Computed values

Task: estimate the r2SCAN+rVV10 result for the reaction Nb-O + H2S → Nb-SH + H-O of one molecule with one Nb-O bond in amorphous Nb2O5 (at one 2.01 Å bond picked for a low transition state, with the attacked Nb bonded to 5 O, and the leaving O to 2 Nb at an angle of 151° to the bond, with the molecule beside it, before it reacts) (remark: a learned potential made the glass; other bonds change too).
Answer: distance between the attacked Nb and the leaving O 2.03 angstrom, distance of the molecule's sulfur atom from the attacked niobium atom 3.11 angstrom, distance between the S of the molecule and the transferred H 1.34 angstrom and separation between the departing oxygen and the hydrogen being transferred 2.58 angstrom